We ran LAK on Ba$_2$I$_3$Br (P$\bar{4}$m2, No. 115) (remark: doubtful: it includes the strain energy of another functional's geometry) and found that its alloy formation enthalpy from the Fm$\bar{3}$m parent compounds BaI$_2$ and BaBr$_2$ is 20.63 meV per atom.